DFT results

Calculations on NbInGa6Sb8 in F-43m with r2SCAN+rVV10 yield a largest atomic moment of 1.24 μB, a magnetisation of 0.00 T and a lead of parallel spins over the best other order of -28 meV per magnetic atom. Calculations on the (110) surface of Ta2NbW2Re4 in I4/mmm with DFT-r2SCAN yield a work function of 4.74 eV. With the study of a defect (r2SCAN, against HSE06's band edges), we obtain for the point defect H<sub>i</sub> in ZnMg<sub>3</sub>Te<sub>4</sub> in I-42m a defect's formation energy in mid-gap, under the growth that favours it of 1.91 eV. Calculations on the (010) surface of TaGaB in Cmcm with DFT-r2SCAN yield a surface energy of 1.15 J/m². With DFT-r2SCAN, we obtain for Zr<sub>5</sub>Y<sub>2</sub>Li<sub>2</sub>N<sub>8</sub> in P-3m1 a net magnetic moment of 0.00 μB per atom. Calculations on Pd3Pb in Pm-3m with DFT-r2SCAN yield a bulk modulus of 146 GPa. Calculations on Co<sub>4</sub>NbP<sub>2</sub> in P4<sub>2</sub>/mnm with DFT-r2SCAN yield a formation energy of -0.50 eV per atom. Calculations on Ti<sub>5</sub>In<sub>2</sub>O<sub>12</sub> in C2/m with DFT-r2SCAN yield a density of 4.57 g/cm³, an energy above competing phases of 66 meV/atom and a cohesive energy of 6.17 eV/atom. With DFT-HSE06, we obtain for Sn<sub>3</sub>O<sub>4</sub> in P4<sub>2</sub>/mbc a formation energy of -1.41 eV per atom. With DFT-r2SCAN, we obtain for the (110) surface of Zn3(BO3)2 in P-1 a surface energy of 0.51 J/m². With DFT-r2SCAN, we obtain for the (01-15) face of Os<sub>2</sub>Re<sub>3</sub>Ta<sub>4</sub>Lu in R-3m a surface energy of 3.02 J/m². With DFT-r2SCAN, we obtain for YHf2Ta6N10 in Pm a net magnetic moment of 0.00 μB per atom. Calculations on MgCd3S4 in P-43m with r2SCAN+rVV10 yield an elongation of the equilibrium shape of 1, a flatness of the equilibrium shape of 1, a share of the equilibrium shape on its main form of face of 94 %, a mean surface energy of the equilibrium shape of 0.65 J/m², a formation energy of a 5 nm particle of -0.876 eV per atom and a sphericity of the equilibrium shape of 0.92. With DFT-r2SCAN, we obtain for Al<sub>6</sub>ZnOs<sub>4</sub>Si in P2 an electronic permittivity by r2SCAN of 18.67. With DFT-r2SCAN, we obtain for Ta<sub>2</sub>ZrMgO<sub>8</sub> in C2/c a bulk modulus of 126 GPa. With r2SCAN+rVV10, we obtain for BaN<sub>4</sub> in I4<sub>1</sub>/amd a density of 2.66 g/cm³, a cohesive energy of 4.59 eV/atom and a states at Fermi level of 0.517 per eV per atom. With r2SCAN+rVV10, we obtain for PrC12Br2 in Immm, #71 a volume of 14.1 Å³ per atom. With DFT-HSE06, we obtain for InAs2O6 in P63 a net magnetic moment of 0.00 μB per atom. With DFT-r2SCAN, we obtain for Sr3Cu2In3 in C2/m a shear modulus of 18 GPa and a Young's modulus of 46 GPa. Calculations on Ta<sub>9</sub>BiAg<sub>8</sub>Li<sub>2</sub>Cs<sub>20</sub>Te<sub>40</sub> in F222 with DFT-HSE06 yield a calculated band gap of 1.03 eV. With DFT-r2SCAN, we obtain for Co<sub>2</sub>Fe<sub>3</sub>As<sub>4</sub> in P4<sub>2</sub>/m a largest atomic moment of 3.01 μB, a magnetisation of 0.86 T, a size of the spin polarisation at Fermi level of 3 % and a lead of parallel spins over the best other order of 10 meV per magnetic atom. Calculations on the (001) face of W<sub>2</sub>UAg<sub>2</sub>O<sub>10</sub> in Pnma with DFT-r2SCAN yield an ionization potential of 6.50 eV. With DFT-r2SCAN, we obtain for YFe11Ga in P4/nmm a shear modulus of 48 GPa and a Young's modulus of 128 GPa. With DFT-PBEsol, we obtain for Hg<sub>3</sub>Nb<sub>3</sub>Ta<sub>6</sub>N<sub>4</sub> in P-31m a net magnetic moment of 0.00 μB per atom.